compound  space group  system  theory  remark  result
HfO2  Pca21  vacancy of O next to a vacancy of O, in its lowest form at each charge  HSE  the pair may not be bound; a doubtful electronic state; not checked against measurements  change in defect formation energy at -1.5% volumetric strain under hydrostatic deformation, charge state +2, Fermi level at the VBM -22 meV; change in defect formation energy at +1.5% volumetric strain under hydrostatic deformation, charge state +2, Fermi level at the VBM 2 meV; E_form(ε_biax = +2%) − E_form(ε_biax = 0), (001) plane, q = +2, EF = EV -87 meV; change in defect formation energy at -1% strain under uniaxial stress along [100], charge state +2, Fermi level at the VBM 1 meV; change in defect formation energy at +1% strain under uniaxial stress along [100], charge state +2, Fermi level at the VBM -14 meV
c-Si  -  As–O defect pair (As_Si–O_i), minimum-energy configuration at every charge state  HSE  -  change in defect formation energy at -1.5% volumetric strain under hydrostatic deformation, charge state +1, Fermi level at the VBM 132 meV; change in defect formation energy at +1.5% volumetric strain under hydrostatic deformation, charge state +1, Fermi level at the VBM -129 meV; change in defect formation energy at -2% biaxial strain in the (001) plane, most favorable orientation, charge state +1, Fermi level at the VBM 312 meV; change in defect formation energy at +2% biaxial strain in the (001) plane, most favorable orientation, charge state +1, Fermi level at the VBM -52 meV; ΔE_form (-1% strain, uniaxial stress ∥ [110], q = +1, EF at VBM, most stable orientation) 71 meV; ΔE_form (+1% strain, uniaxial stress ∥ [110], q = +1, EF at VBM, most stable orientation) -64 meV
4H-SiC  P63mc  O on C's site next to interstitial O, in its lowest form at each charge  HSE  not checked against measurements  ΔEf (q = 0) at a hydrostatic volume change ΔV/V0 = -1.5% 216 meV; ΔEf (q = 0) at a hydrostatic volume change ΔV/V0 = +1.5% -209 meV; change in defect formation energy at -2% biaxial strain in the (001) plane for charge state 0 486 meV; change in defect formation energy at +2% biaxial strain in the (001) plane for charge state 0 -522 meV; ΔE_form (-1% strain, uniaxial stress ∥ [100], q = 0, most stable orientation) 11 meV; ΔE_form (+1% strain, uniaxial stress ∥ [100], q = 0, most stable orientation) -149 meV
2H-AlN  -  Zr–H defect pair (Zr_Al–H_i), minimum-energy configuration at every charge state  HSE  the pair may not be bound; not checked against measurements  change in defect formation energy at -1.5% volumetric strain under hydrostatic deformation, charge state +2, Fermi level at the VBM 211 meV; change in defect formation energy at +1.5% volumetric strain under hydrostatic deformation, charge state +2, Fermi level at the VBM -205 meV; E_form(ε_biax = -2%) − E_form(ε_biax = 0), (001) plane, q = +2, EF = EV 166 meV; E_form(ε_biax = +2%) − E_form(ε_biax = 0), (001) plane, q = +2, EF = EV -166 meV; ΔE_form (-1% strain, uniaxial stress ∥ [100], q = +2, EF at VBM, most stable orientation) 17 meV; ΔE_form (+1% strain, uniaxial stress ∥ [100], q = +2, EF at VBM, most stable orientation) -30 meV